At the transition-state theory on rev-vdW-DF2//r²SCAN+rVV10 (no better than guessing on published processes) level, the initial uptake of RuO4 with no inhibitor on bare Ru(0001) versus hydroxylated rutile SnO2(110), with 4.7 terminal OH and 4.7 bridging OH per nm² (precursor gas at 10 Pa) (remark: this method missed its lab check on sticking probabilities; first steps on ideal surfaces, not a film's selectivity; the limits are for a further step that takes 1 s or no time; this approach missed its lab check on selectivity; uptake on Ru(0001) may be too high) shows a lower bound on log10(r_uptake on Ru(0001) / r_uptake on SnO2) at 150 °C of 14.2, a lower bound on log10(r_uptake on Ru(0001) / r_uptake on SnO2) at 250 °C of 12.3, a lower bound on log10(r_uptake on Ru(0001) / r_uptake on SnO2) at 350 °C of 11.0, an upper limit of log10 of the uptake rate on Ru(0001) over that on SnO2 at 150 °C of 26.7, an upper limit of log10 of the uptake rate on Ru(0001) over that on SnO2 at 250 °C of 24.9 and an upper limit of log10 of the uptake rate on Ru(0001) over that on SnO2 at 350 °C of 23.6.